Calculated properties

formula; case; method; remark; decadic logarithm of the reaction rate constant in cm³ per molecule per second at 100 °C in the high-pressure limit; decadic logarithm of the reaction rate constant in cm³ per molecule per second at 200 °C in the high-pressure limit; decadic logarithm of the reaction rate constant in cm³ per molecule per second at 300 °C in the high-pressure limit; decadic logarithm of the reaction rate constant in cm³ per molecule per second at 400 °C in the high-pressure limit
gas-phase conversion of MoO2I2 to MoO2(SiH3)I via silylation by SiH4 with release of HI; -; transition-state theory with Eckart tunneling on PW6B95-D3(BJ)//ωB97X-D3(BJ); not checked against measurements; -34.3; -29.7; -26.6; -24.5
addition WOCl4(g) + SiH4(g) → WH(SiH3O)Cl4(g); -; transition-state theory with Eckart tunneling on PBE0-D3(BJ)//ωB97X-D3(BJ); "not checked against measurements; may be far slower at low pressure"; -26.6; -23.7; -21.9; -20.5
gas-phase conversion of TiCl4 to Ti(SiH3)Cl3 via silylation by SiH4 with release of HCl; -; transition-state theory with Eckart tunneling on CCSD(T)//ωB97X-D3(BJ); "not checked against measurements; its basis overbinds saddles with such heavy atoms, so the barrier is probably too low"; -40.3; -34.4; -30.5; -27.7
the gas-phase ligand exchange WBr5 + Si2H6 → WHBr4 + SiH3SiH2Br; -; transition-state theory with Eckart tunneling on r²SCAN-D4//ωB97X-D3(BJ); "not checked against measurements; strong spin-orbit coupling is left out"; -22.8; -21.2; -20.1; -19.4
gas-phase reaction SiCl(CH3)3 + SiH3NHSiH3 → Si(CH3)3(N(SiH3)2) + HCl; "second reactant: a molecular model of an imide bridge; surface modeled: silicon nitride"; transition-state theory with Eckart tunneling on ωB97M-V//ωB97X-D3(BJ); not checked against measurements; -33.4; -29.7; -27.2; -25.5
gas-phase reaction Hf(CH3O)(MeCp)2(CH3) + SiH3OH → Hf(OSiH3)(MeCp)2(CH3) + CH3OH; "second reactant: a molecular model of a lone silanol, in its smallest model; surface modeled: silica"; transition-state theory with Eckart tunneling on r²SCAN-D4//ωB97X-D3(BJ); "not checked against measurements; overstated, as the saddle lies below the reactants"; -14.9; -15.1; -15.3; -15.4
gas-phase formation of MoO2(HCOO)Br and HBr from MoO2Br2 and HCOOH by protonolysis; -; transition-state theory with Eckart tunneling on PW6B95-D3(BJ)//ωB97X-D3(BJ); the same calculation in ωB97M-V missed its lab check on rates; -20.9; -19.6; -18.7; -18.0
the gas-phase reaction Al(CH3CH(CH3)O)(CH3)2 + Si(OH)(NH2)3 → Al(CH3CH(CH3)O)(OSi(NH2)3)(CH3) + CH4; "second reactant: a molecular model of a silanol on nitride; surface modeled: silicon nitride"; transition-state theory with Eckart tunneling on ωB97M-V//ωB97X-D3(BJ); "not checked against measurements; overstated, as the saddle lies below the reactants"; -13.3; -14.2; -14.7; -15.0